{"formula": "Ta4PtCu3Al4", "sg": "Amm2", "case": "at 10 GPa", "xc": "PBEsol", "volume [Å³ per atom]": 13.9}
{"formula": "Hf3Pt2NiSi3", "sg": "Imm2", "xc": "r²SCAN", "mean electron mass [electron masses]": 0.92}
{"formula": "C14H16N2S6", "sg": "P-1", "case": "P = 4 GPa", "xc": "rVV10", "computed band gap [eV]": 0.93}
{"formula": "T-phase bismuth iron oxide", "case": "+2.4% strain applied along the [110] axis", "xc": "HSE06", "net moment [μB per atom]": 0.00, "lab value": "BiFeO3 (perovskite): saturation moment per atom 0.01 μB (in a saturating field, 5 K, weak ferromagnetism of canted antiferromagnet, epitaxial film, SQUID magnetometry)"}
{"formula": "chalcopyrite copper gallium ditelluride", "case": "+1.5% strain applied along the [100] axis", "xc": "r²SCAN", "mean electron mass [electron masses]": 0.07}
{"formula": "MnZn", "sg": "P4/mmm", "xc": "optB88-vdW", "remark": "doubtful", "net moment [μB per atom]": 1.39}
{"formula": "Nb6AgPd3", "sg": "Amm2", "xc": "r²SCAN", "energy of formation [eV per atom]": -0.17}
{"formula": "NbIrCuAl", "sg": "P42/mmc", "xc": "PBEsol+SOC", "computed band gap [eV]": 0.00}
{"formula": "SrZnTi2N4", "sg": "P4mm", "xc": "MACE-MPA-0+D3(BJ) (machine-learned potential)", "lowest optical phonon at the zone centre (negative if imaginary) [cm⁻¹]": -226.6}
{"formula": "Y2ScInO6", "sg": "R-3", "xc": "r²SCAN", "remark": "doubtful", "hole mass (harmonic mean over directions) [m_e]": 1.443}
{"formula": "Na2TlInI4", "sg": "Imma", "xc": "PBEsol", "hole mass (harmonic mean over directions) [m_e]": 1.258}
{"formula": "SOI2", "sg": "P21/m", "case": "lattice fixed to that of SOBr2", "xc": "HSE06+D3(BJ)", "computed band gap [eV]": 1.53}
{"formula": "Mg2Cd2S3Se", "sg": "Pmm2", "xc": "MACE-MPA-0 (machine-learned potential)", "lowest optical phonon at the zone centre (negative if imaginary) [cm⁻¹]": 42.80}
{"formula": "FeIr3", "sg": "Pm-3m", "case": "lattice fixed to that of UIr3", "xc": "HSE06", "computed band gap [eV]": 0.00}
{"formula": "hexagonal cadmium(II) telluride", "xc": "WC", "elastic constant C33 [GPa]": 71.86, "elastic constant C44 [GPa]": 11.68, "Poisson's ratio (Hill average)": 0.350, "longitudinal speed of sound in a polycrystal [km/s]": 3.209, "transverse speed of sound in a polycrystal [km/s]": 1.540, "elastic Debye temperature [K]": 159.2, "lab value": "CdTe (F-43m): Poisson's ratio 0.4; CdTe (phase not stated): Debye temperature 158 K (low-temperature limit); CdTe (zincblende, F-43m): longitudinal speed of sound 3.35 km/s, transverse speed of sound 1.7 km/s (300 K)"}
{"formula": "sodium octafluorotantalate", "sg": "C2/c", "case": "P = 8 GPa", "xc": "r²SCAN", "computed smallest direct gap [eV]": 5.742}
{"formula": "FeAg3F7", "sg": "Cmmm", "xc": "LAK", "net moment [μB per atom]": 0.36}
{"formula": "auric chloride", "sg": "P21/c", "case": "P = 2 GPa", "xc": "LDA", "remark": "doubtful", "hole mass (harmonic mean over directions) [m_e]": 2.054}
{"formula": "Au2In2Bi", "sg": "P3m1", "case": "lattice fixed to that of Au2In2Sb", "xc": "r²SCAN", "mean distance to the nearest neighbour [Å]": 2.822, "mean distance from the Bi site to its 6 nearest neighbours [Å]": 3.026}
{"formula": "MgCdS2", "sg": "P3m1", "case": "+2% biaxial strain in the (10-10) plane", "xc": "HSE06", "volume [Å³ per atom]": 24.6}
{"formula": "Fe2Rh3Ge", "sg": "P-3m1", "xc": "SevenNet-l3i5 (machine-learned potential)", "volume [Å³ per atom]": 13.8}
{"formula": "ZrTiGe2O8", "sg": "I-4", "case": "(001)-plane biaxial strain: -1.2%", "xc": "HSE06", "lattice constant a [Å]": 4.712, "lattice constant c [Å]": 10.55, "density [g/cm³]": 5.846, "mean distance to the nearest neighbour [Å]": 1.806, "shortest distance from Zr to its first shell of neighbours [Å]": 2.074, "longest distance from Zr to its first shell of neighbours [Å]": 2.293}
{"formula": "TiWRuCo3", "sg": "R3m", "xc": "MACE-MPA-0 (machine-learned potential)", "remark": "without LO-TO splitting", "top optical phonon [cm⁻¹]": 356}
{"formula": "Cd3Hg2ZnS6", "sg": "P3m1", "xc": "PBEsol", "lattice constant a [Å]": 4.072, "lattice constant c [Å]": 20.08, "density [g/cm³]": 5.738, "mean distance to the nearest neighbour [Å]": 2.478}